Calculated properties

With PBEsol, we obtain for Mn3Co2IrGe6 (manganese cobalt iridium germanide) (Cmmm) a mean distance from Ir to its 10 nearest neighbours of 2.517 Å. With PBE, we obtain for Ge2 Ir1 Ni3 Si2 (Pm) a mean distance from Ir to its 10 nearest neighbours of 2.608 Å.